DFT results

tetragonal Al4Ni [I4/m]
functional: HSE06
atomic volume: 14.5 Å³ per atom

orthorhombic Al6TaTi [Cmme], at 8 GPa
functional: optPBE-vdW
DOS near E_F (about ±0.4 eV): 0.299 states/eV per atom